{"compound": "In2Al2N3P", "space_group": "P3m1, #156", "method": "DFT (LDA)", "energy of formation [eV per atom]": -0.6}